{"formula": "MnPd3(20-21) surface", "sg": "P6_3/mmc, no. 194", "xc": "r2SCAN", "surface energy [J/m2]": 1.57}
{"formula": "I4MgPb(101) surface", "sg": "P2/m, no. 10", "xc": "r2SCAN+rVV10", "surface energy [J/m2]": 0.20}
{"formula": "NaAlSi", "sg": "P63/mmc", "case": "(0001) surface, another cut", "xc": "r2SCAN", "remark": "may be polar", "surface energy [J/m2]": 0.68}
{"formula": "FI3Zn2(021) surface", "sg": "Cmc2_1, no. 36", "xc": "r2SCAN", "surface energy [J/m2]": 0.06}
{"formula": "Ac2N3Pt(101) surface", "sg": "Immm, no. 71", "xc": "r2SCAN+rVV10", "surface energy [J/m2]": 1.57}
{"formula": "GeTa3(120) surface", "sg": "P4_2/n, no. 86", "xc": "r2SCAN", "surface energy [J/m2]": 2.45}
{"formula": "GaIn4Mg3(116) surface", "sg": "I4/mmm, no. 139", "xc": "r2SCAN", "surface energy [J/m2]": 0.53}
{"formula": "Hf2N2Po(100) surface", "sg": "P2_1/c, no. 14", "xc": "r2SCAN", "remark": "perhaps lowered by a distortion", "surface energy [J/m2]": 0.60}
{"formula": "Zn2GaO2N", "sg": "Cmc21", "case": "(190) surface", "xc": "r2SCAN", "surface energy [J/m2]": 1.42}
{"formula": "AuCrO2(01-12) surface", "sg": "R-3m, no. 166", "xc": "r2SCAN", "surface energy [J/m2]": 1.10}
{"formula": "Al13NaTe20Zn(10-1) surface", "sg": "P1, no. 1", "xc": "r2SCAN", "surface energy [J/m2]": 0.18}
{"formula": "Zn2Be3Te5", "sg": "Cmc21", "case": "(130) surface", "xc": "r2SCAN", "surface energy [J/m2]": 0.31}
{"formula": "CsCu8(0001) surface", "sg": "P-3m1, no. 164", "xc": "r2SCAN+rVV10", "surface energy [J/m2]": 0.11}
{"formula": "half-Heusler GaLiSn(310) surface", "xc": "r2SCAN", "surface energy [J/m2]": 0.70}
{"formula": "Ba2La2S2Sb3Th(001) surface", "sg": "I4/mmm, no. 139", "xc": "r2SCAN+rVV10", "surface energy [J/m2]": 0.46}
{"formula": "SnGeTeSe", "sg": "Pmc21", "case": "(112) surface", "xc": "r2SCAN+rVV10", "surface energy [J/m2]": 0.42}
{"formula": "N8Ti7(0001) surface", "sg": "P-3m1, no. 164", "xc": "r2SCAN", "surface energy [J/m2]": 0.65}
{"formula": "BPd4Sr(11-22) surface", "sg": "P6/mmm, no. 191", "xc": "r2SCAN", "surface energy [J/m2]": 1.32}
{"formula": "Cu3Ga3Ir8Sn5Ta8(10-14) surface", "sg": "R3m, no. 160", "xc": "r2SCAN", "remark": "may be polar", "surface energy [J/m2]": 2.12}
{"formula": "Zr30NiIn4CBi18", "sg": "P31m", "case": "(10-12) surface, no spin", "xc": "r2SCAN", "surface energy [J/m2]": 1.20}
{"formula": "Al2Hg3Li2Mg2S9(010) surface", "sg": "Cm, no. 8", "xc": "r2SCAN+rVV10", "surface energy [J/m2]": 0.57}
{"formula": "BeF4Sr(101) surface", "sg": "I4_1/a, no. 88", "xc": "r2SCAN", "surface energy [J/m2]": 0.68}
{"formula": "AgO3Sb(11-26) surface", "sg": "R-3c, no. 167", "xc": "r2SCAN", "surface energy [J/m2]": 1.02}
{"formula": "CrLa2O6Ru(010) surface", "sg": "P2_1/c, no. 14", "xc": "r2SCAN", "surface energy [J/m2]": 1.36}
{"formula": "AlCu2Ni(001) surface", "sg": "P4mm, no. 99", "case": "nonmagnetic calculation", "xc": "r2SCAN", "surface energy [J/m2]": 1.73}
{"formula": "pyrochlore Gd2O7Zr2(110) surface", "xc": "r2SCAN", "surface energy [J/m2]": 1.35}
{"formula": "Sr3P2O", "sg": "R-3c", "case": "(11-20) surface", "xc": "r2SCAN", "surface energy [J/m2]": 0.64}
{"formula": "CuN5Si3Zn(101) surface", "sg": "P2_1, no. 4", "xc": "r2SCAN", "surface energy [J/m2]": 1.60}
{"formula": "CsCl-type CoZr(211) surface", "xc": "r2SCAN", "surface energy [J/m2]": 2.18}
{"formula": "Ag3Zn4", "sg": "P63/m", "case": "(12-30) surface", "xc": "r2SCAN", "surface energy [J/m2]": 0.85}
{"formula": "AlBeInP4Si(211) surface", "sg": "I-4, no. 82", "xc": "r2SCAN", "surface energy [J/m2]": 1.09}
{"formula": "LiAlC", "sg": "R-3m", "case": "(0001) surface", "xc": "r2SCAN+rVV10", "surface energy [J/m2]": 0.63}